Compound; Symmetry; Functional; Result
gallosilicate bromide sodalite (BrGa₃Na₄O₁₂Si₃); -; r2SCAN meta-GGA; "density 2.99 g/cm³; energy above competing phases -13 meV/atom; cohesive energy 5.18 eV/atom"
Ge7AsTe6; R-3; revTPSS; "density 6.44 g/cm³; states at Fermi level 0.40 per eV per atom"
SrFe₂O₄ (strontium iron oxide); Pca2₁; r2SCAN meta-GGA; "density 4.35 g/cm³; energy above competing phases 13 meV/atom; cohesive energy 5.36 eV/atom"
PdAg₃H (palladium silver hydride); P4/mmm; r2SCAN meta-GGA; "density 10.33 g/cm³; energy above competing phases 17 meV/atom; states at Fermi level 0.20 per eV per atom"
NbTc₂N₂ (niobium technetium nitride); R3̄m; vdW-DF-cx; "density 9.67 g/cm³; energy above competing phases 94 meV/atom; states at Fermi level 0.39 per eV per atom"
ScHf4Ir3Pt2Sn2Bi2Te; Imm2; r2SCAN meta-GGA; "density 12.87 g/cm³; energy above competing phases 38 meV/atom; cohesive energy 5.96 eV/atom"
ZrTaN₃ (zirconium tantalum nitride); R3̄; r2SCAN meta-GGA; "density 8.56 g/cm³; energy above competing phases 55 meV/atom; cohesive energy 7.07 eV/atom"
Bi₃O₄Sr₂TeY₄; P4/mmm; r2SCAN meta-GGA; "density 6.67 g/cm³; energy above competing phases 64 meV/atom; cohesive energy 5.37 eV/atom; states at Fermi level 0.14 per eV per atom"
K₂CdSnTe₄ (potassium cadmium tin telluride); I4̄2m; r2SCAN+rVV10; "density 5.01 g/cm³; energy above competing phases -27 meV/atom; cohesive energy 2.85 eV/atom"
Li₃MgGe₅ (lithium magnesium germanide); Amm2; r2SCAN meta-GGA; "density 4.49 g/cm³; energy above competing phases 167 meV/atom; cohesive energy 2.96 eV/atom; states at Fermi level 0.28 per eV per atom"
Sc4Mo5C9; P-6m2; r2SCAN meta-GGA; "density 6.45 g/cm³; energy above competing phases 10 meV/atom; states at Fermi level 0.36 per eV per atom"
GeHfS₃; Pnma; r2SCAN meta-GGA; "density 4.76 g/cm³; energy above competing phases 7 meV/atom; cohesive energy 5.02 eV/atom"